First-principles data

[r²SCAN] Ti2Ni2Sn (space group #136), (1 0 0)-oriented surface, 6.7 Å film: density of states within about 0.2 eV of the Fermi level = 0.803 states/eV per atom
[r2SCAN+rVV10] Ti2Ag5 (space group #139), (1 1 0)-oriented surface, 8.2 Å film: density of states within about 0.2 eV of the Fermi level = 0.716 states/eV per atom
[PBEsol] Zr3N2 (space group R3m), (11-20) surface, 8.0 Å film: density of states within about 0.2 eV of the Fermi level = 0.793 states/eV per atom
[HSE06] Sc3HfCu2 (space group #99): density of states within about 0.2 eV of the Fermi level = 0.743 states/eV per atom, spin polarisation near the Fermi level = 13.90 %, largest spin moment on one atom = 0.224 μB
[HSE06] LiZrSe2, (11-20) thin film, about 11 Å thick, with S for the outermost Se: density of states within about 0.2 eV of the Fermi level = 0.241 states/eV per atom
[v2-sregTM] CrRh (space group #123), (1 1 0)-oriented surface, 5.5 Å film: density of states within about 0.2 eV of the Fermi level = 1.497 states/eV per atom, spin polarisation near the Fermi level = 42.00 %, largest spin moment on one atom = 3.360 μB
[r2SCAN+D3(BJ)-ATM] Sc4ZrAg5 (space group P4/mmm), (110) surface, 4.7 Å film: density of states within about 0.2 eV of the Fermi level = 1.375 states/eV per atom
[PBEsol] Pt3SSe3Te2 (space group #8), (0 1 0)-oriented surface, 7.8 Å film: density of states within about 0.2 eV of the Fermi level = 0.509 states/eV per atom
[HSE06] YZr4Ru5 (space group #123), (1 0 1)-oriented surface, 9.6 Å film: density of states within about 0.2 eV of the Fermi level = 0.290 states/eV per atom
[HSE06] DyAgSi (space group #189): density of states within about 0.2 eV of the Fermi level = 0.108 states/eV per atom, spin polarisation near the Fermi level = 4.50 %, largest spin moment on one atom = 5.048 μB
[PBEsol] Fe3Ni2 (space group #53), (1 0 0)-oriented surface, 8.0 Å film: density of states within about 0.2 eV of the Fermi level = 1.079 states/eV per atom, spin polarisation near the Fermi level = -55.04 %, largest spin moment on one atom = 2.724 μB
[rev-vdW-DF2] TaCu5, (101) thin film, about 10 Å thick ({301} on the underlying tetragonal axes): density of states within about 0.2 eV of the Fermi level = 0.453 states/eV per atom